Computed values

Calculations on TeCl3 [Cm] (at 6 GPa) with HSE06+D3 yield a calculated minimum direct band gap of 3.718 eV.
Calculations on Ga2PSb [P3m1] with HISS (remark: doubtful) yield a calculated minimum direct band gap of 0.243 eV.
With LC-ωPBE, we obtain for ZnAlSbTe [R3m] (+2% uniaxial strain along [1-100]) a calculated minimum direct band gap of 6.233 eV.
Calculations on 2H-SnS2 [P-3m1] with DFT (LDA) yield a calculated minimum direct band gap of 1.698 eV. In the lab, it shows a smallest direct gap of 2.88 eV (CdI2 type, single crystal, forbidden direct transitions, optical absorption).
With DD-RSH-CAM+SOC, we obtain for RhAgCs2Cl6 [P-3m1] (-2% biaxial strain in the (10-10) plane) a calculated minimum direct band gap of 4.980 eV.
With WC, we obtain for AlBN2 [Pmc2_1] (-3.6% biaxial strain in the (100) plane) a calculated minimum direct band gap of 4.362 eV.
With DFT-PBEsol, we obtain for GaB2P2Sb [P3m1] (remark: doubtful: the gap is so narrow that the bands may be crossed or inverted) a calculated minimum direct band gap of 0.405 eV.
With vdW-DF, we obtain for ScRbSe2 [R-3m] a calculated minimum direct band gap of 1.984 eV.
Calculations on PdSrO3 [P6_3mc] with DFT-HSE06 yield a calculated minimum direct band gap of 3.668 eV.
With DFT (LDA), we obtain for TiZn6O8 [Fm-3m] (+0.75% uniaxial strain along [111]) a calculated minimum direct band gap of 1.424 eV.
Calculations on Sr2MgBi2 [Cmc21] with HISS+SOC yield a calculated minimum direct band gap of 0.663 eV.
With HSE06+D3, we obtain for CaN2Cl2 [C2/m] (+1.6% biaxial strain in the (001) plane) a calculated minimum direct band gap of 7.255 eV, an E_strained − E_unstrained of 1.125 meV per atom and a mean in-plane stress σ_∥ (positive = tensile) of 0.558 GPa.